Q: What does r2SCAN with a full core hole give for an O atom (of a hydroxyl; neighbours Zn at 2.03 Å (which has 4 O), Zn at 2.07 Å (5 O), In at 2.35 Å (6 O); H at 0.970 Å; 0.97 Å from the defect) at interstitial H (charge +1; as a hydroxyl; nearest metals In at 2.5 Å, Zn at 2.5 Å, Zn at 2.5 Å, Ga at 2.8 Å and Zn at 3.1 Å) in InGaZnO4 with an amorphous structure (remark: such values missed their lab check; a learned potential made the glass)?
A: The O K-edge XAS onset shift vs. the same atom in the defect-free structure is 2.13 eV and the O K-edge XAS centroid shift vs. the same atom in the defect-free structure is 0.80 eV.